Calculated properties

tetragonal Hf5Te4(100)/chalcopyrite CuAlTe2(110) / r²SCAN+rVV10 with HSE06 band edges (remark: this method failed a lab check: a barrier's change between two metals on one substrate) / n-type Schottky barrier 1.33 eV / p-type Schottky barrier 0.784 eV
Pm-3m HoRh(110) on Fm-3m SrTe(100), fit 2 / r²SCAN+rVV10 with HSE06 band edges (remark: this method failed a lab check: a barrier's change between two metals on one substrate; 4f levels left out) / n-type Schottky barrier 0.145 eV / p-type Schottky barrier 2.05 eV